Calculated properties

crystal; space group; system; method; result
cubic niobium(II) oxide; Pm-3m; -1% [111] uniaxial strain; DFT (r2SCAN); "ρλ figure of merit for c-axis transport 10.91 10⁻¹⁶ Ω m²; total energy per atom referenced to zero strain 1.237 meV atom⁻¹; uniaxial tensile stress (negative in compression) -3.175 GPa"
PtCuAl2; P-6m2; -; SOGGA11; ρλ figure of merit for c-axis transport 10.10 10⁻¹⁶ Ω m²
CaNi2As2; I4/mmm; on the lattice of CaRu2As2; DFT-PBEsol; ρλ figure of merit for c-axis transport 11.38 10⁻¹⁶ Ω m²
TaAl2; P4/nmm; -; DFT (r2SCAN); ρλ figure of merit for c-axis transport 15.45 10⁻¹⁶ Ω m²
tetragonal intermetallic YCuZnAl2; I4mm; -; DFT (r2SCAN); ρλ figure of merit for c-axis transport 12.57 10⁻¹⁶ Ω m²
hexagonal intermetallic Lu2In; P63/mmc; -; DFT (r2SCAN); ρλ figure of merit for c-axis transport 10.19 10⁻¹⁶ Ω m²
tetragonal intermetallic Hf2VAu; P4/mmm; -; DFT (r2SCAN); ρλ figure of merit for c-axis transport 13.19 10⁻¹⁶ Ω m²
AlB2-type TaB2; P6/mmm; -; DFT (r2SCAN); ρλ figure of merit for c-axis transport 5.535 10⁻¹⁶ Ω m²